At the r2SCAN on HSE06 geometries level, the (Ga_Ge + V_O) complex in rutile germanium oxide (charge 0, spin 1/2, about Cs symmetry, nucleus: Ge with 5 O at 1.79 to 1.85 Å, 3.63 Å from the atom with the most spin) (remark: this charge is never the stable one) shows an e²qQ/h of ⁷³Ge of -21.7 MHz and a Voronoi spin population of the atom of 0.063 electrons.